First-principles data

Mo(110)-(2×1) with 0.5 ML of O in threefold hollow sites, surface Mo atom (bonded to O and 10 Mo, and to C of the adsorbate; 1.1 Å below the adsorbate-free surface's top heavy atom) beside intact adsorbed HfCp2Me2, adsorbate coverage of 0.89 per nm² by r2SCAN ΔSCF on r2SCAN+rVV10 geometries (remark: its lab check passed, but had no case like this; at best metastable, as a reacted form is lower) => EB(Mo 3d5/2) (EF = 0, calibrated to one experimental line) 228.13 eV, Mo 3d5/2 core-level shift with respect to the substrate line 0.23 eV, initial-state term of ΔEB(Mo 3d5/2) relative to the substrate line 0.34 eV, ΔBE_final(Mo 3d5/2) vs. substrate peak -0.11 eV